crystal  system  theory  remark  result
elementary step AlHCl* + * → AlCl* + H* on Ni2Al3(10-11) with Al termination  -  harmonic transition-state theory on rev-vdW-DF2  this method missed its lab check on barriers  log10 of the forward rate constant in s⁻¹ at 200 °C 9.4; log10 of the forward rate constant in s⁻¹ at 300 °C 10.1; log10 of the forward rate constant in s⁻¹ at 400 °C 10.5; log10 of the reverse rate constant in s⁻¹ at 300 °C, per site at unit coverages 8.2
surface reaction SiH3Cl* → SiH2Cl* + H* over NiSi(111) (Ni/Si termination) at a Me-amd coverage of 1.9 per nm²  1.54 nm² cell, Me-amd: N,N'-dimethylacetamidinate  harmonic transition-state theory on r2SCAN+rVV10//rev-vdW-DF2  the same calculation in rev-vdW-DF2 missed its lab check on clean surfaces' barriers; an adsorbed state may be short-lived; the layer rearranges into a higher form than its reference, and a lower one may exist; the search may have missed a lower arrangement of the layer; the barrier may be too low, as DFT didn't follow the whole path; getting through the layer probably has a higher barrier  log10 of the forward rate constant in s⁻¹ at 200 °C 11.6; log10 of the forward rate constant in s⁻¹ at 300 °C 11.6; log10 of the forward rate constant in s⁻¹ at 400 °C 11.6